First-principles data

α-Al2O3, Al monovacancy neighboring a Cl-for-O substitution, charge +1, spin 1/2, about C1 symmetry, nucleus: Al with 6 O at 1.80 to 1.98 Å, 1.92 Å from the atom with the most spin by r2SCAN on HSE06 geometries (remark: the ground state is unsure; the isotropic part lacks core polarization) => isotropic component of the aluminum-27 hyperfine interaction -12.1 MHz, axial part b of the aluminum-27 hyperfine interaction (A∥ = A_iso + 2b) 0.62 MHz
wurtzite AlN, C-for-Al substitution, charge +2, spin 1/2, about Cs symmetry, nucleus: Al with 4 N at 1.86 to 1.88 Å, 1.88 Å from the atom with the most spin, mean of 2 alike by DD-PBE0 on HSE06 geometries (remark: the isotropic part lacks core polarization) => isotropic component of the aluminum-27 hyperfine interaction -28.7 MHz, axial part b of the aluminum-27 hyperfine interaction (A∥ = A_iso + 2b) 1.25 MHz
polar orthorhombic HfO2 in Pca21, #29, Al-for-Hf substitution, charge 0, spin 1/2, about C1 symmetry, nucleus: Al with 6 O at 1.91 to 2.01 Å, part of the defect, 1.97 Å from the atom with the most spin by PBEsol on HSE06 geometries (remark: a lower, rearranged state exists; the electron may be partly the host's own; the isotropic part lacks core polarization) => isotropic component of the aluminum-27 hyperfine interaction -21.9 MHz, axial part b of the aluminum-27 hyperfine interaction (A∥ = A_iso + 2b) 0.66 MHz